We ran HSE06 on Ca3Mg5Si8O24 in P1 and found that its density is 3.21 g/cm3 and its E_hull (compound itself excluded from the hull) is 9 meV per atom.

We ran r2SCAN on a (10-13) slab of Mn2Co3Al in P-3m1 and found that its vacuum work function is 4.5 eV.